First-principles data

Compound  Symmetry  Case  Functional  Result
BaPd2InAl  Cmme  Sr substituting for Ba, 1 in 6  GGA-PBEsol  substitutional energy -0.19 eV
La2NaS3SeTl  Pm, #6  -  GGA-PBEsol  cell volume per atom 27.6 Å3/atom